Computed values

Co<sub>2</sub>Si in Pnma, random distribution of Co on the Si sublattice, 3.1 per 100 lattice sites, or 9% of the Si sites, begun with parallel moments
functional: DFT-PBEsol
typical nearest-neighbor distance d(Si–Si): 3.02 Å
typical d<sub>NN</sub>(Si→Co): 2.27 Å
typical nearest-neighbor distance d(Co–Co): 2.43 Å